Calculated properties

* dissociation of adsorbed CHCCHCC into adsorbed CHCC and CHC on the Al-terminated NiAl(100) surface: rev-vdW-DF2 (remark: the barrier may be too low, as DFT didn't follow the whole path) d(C–C) at the saddle point for the bond being cleaved 2.31 Å, imaginary frequency of the transition state (magnitude, rigid slab) 234 cm-1, transition-state net Bader charge of the adsorbate -4.16 e, ZPE(TS) − ZPE(reactant state) -0.07 eV
* surface reaction CHCHC_ads → C2H2_ads + C_ads over Rh(100): rev-vdW-DF2 d(C–C) at the saddle point for the bond being cleaved 1.74 Å, imaginary frequency of the transition state (magnitude, rigid slab) 332 cm-1, transition-state net Bader charge of the adsorbate -0.73 e, ZPE(TS) − ZPE(reactant state) -0.08 eV